{"compound": "VLiSi2O6 pyroxene", "method": "r²SCAN+U", "shear modulus [GPa]": 73, "E [GPa]": 185}
{"compound": "Hf2Tb2O5Se2", "space_group": "I4/mmm, tetragonal", "method": "r2SCAN", "shear modulus [GPa]": 58, "E [GPa]": 150}
{"compound": "BiCuSe", "space_group": "Pmn21", "method": "r2SCAN", "shear modulus [GPa]": 22, "E [GPa]": 61}
{"compound": "Si2Se", "space_group": "Cmcm, orthorhombic", "method": "r²SCAN+rVV10", "shear modulus [GPa]": 27, "E [GPa]": 67}
{"compound": "ZnCd2MgTe4", "space_group": "I-4, tetragonal", "method": "r2SCAN", "shear modulus [GPa]": 16, "E [GPa]": 43}
{"compound": "K2Sr2Si2O7", "space_group": "P-31m", "method": "r2SCAN", "shear modulus [GPa]": 39, "E [GPa]": 102}
{"compound": "Sc2Cu3", "space_group": "I4/mmm", "method": "r2SCAN", "shear modulus [GPa]": 41, "E [GPa]": 109}
{"compound": "AuNaO2", "space_group": "Cmcm, orthorhombic", "method": "r²SCAN+rVV10", "shear modulus [GPa]": 19, "E [GPa]": 52}
{"compound": "La2OS2", "space_group": "P21/c", "method": "r2SCAN", "shear modulus [GPa]": 36, "E [GPa]": 94}
{"compound": "La4Al3O10", "space_group": "I4/mmm", "method": "r2SCAN", "shear modulus [GPa]": 113, "E [GPa]": 284}
{"compound": "AuSrSi3", "space_group": "I4mm, tetragonal", "method": "r2SCAN", "shear modulus [GPa]": 47, "E [GPa]": 119}
{"compound": "BiBa2", "space_group": "I4/mmm, tetragonal", "method": "r²SCAN+rVV10", "shear modulus [GPa]": 16, "E [GPa]": 39}
{"compound": "Pd16S7", "space_group": "I-43m", "method": "r2SCAN", "shear modulus [GPa]": 35, "E [GPa]": 97}
{"compound": "B3 ZnO", "method": "r2SCAN", "shear modulus [GPa]": 41, "E [GPa]": 113, "measured": "ZnO (P63mc): shear modulus = 45.6 GPa (polycrystal, 298 K), Young's modulus = 123.5 GPa (bulk reference value, conventional grain size)"}
{"compound": "Hg3SeS2", "space_group": "Imm2, orthorhombic", "method": "r²SCAN+rVV10", "shear modulus [GPa]": 13, "E [GPa]": 35}
{"compound": "Mg2Cd3Se5", "space_group": "Cmc21", "method": "r²SCAN+rVV10", "shear modulus [GPa]": 15, "E [GPa]": 41}
{"compound": "GaZnON", "space_group": "Pmc21, orthorhombic", "method": "r2SCAN", "shear modulus [GPa]": 66, "E [GPa]": 175}
{"compound": "AlFe3C", "space_group": "R-3m, rhombohedral", "method": "r2SCAN", "shear modulus [GPa]": 83, "E [GPa]": 212}
{"compound": "GaTa", "space_group": "Cmcm, orthorhombic", "method": "r2SCAN", "shear modulus [GPa]": 78, "E [GPa]": 205}
{"compound": "Mg3SiO5", "space_group": "P63mc, hexagonal", "method": "r2SCAN", "shear modulus [GPa]": 60, "E [GPa]": 157}
{"compound": "SrRhBi", "space_group": "Pnma", "method": "r²SCAN+rVV10", "shear modulus [GPa]": 26, "E [GPa]": 68}
{"compound": "TbMnSi", "space_group": "Pnma", "method": "r2SCAN", "shear modulus [GPa]": 57, "E [GPa]": 140}
{"compound": "Ti2Hf", "space_group": "P6/mmm, hexagonal", "method": "PBEsol", "shear modulus [GPa]": 63, "E [GPa]": 161}
{"compound": "Zn2HgSeS2", "space_group": "Cmc21, orthorhombic", "method": "r²SCAN+rVV10", "shear modulus [GPa]": 25, "E [GPa]": 67}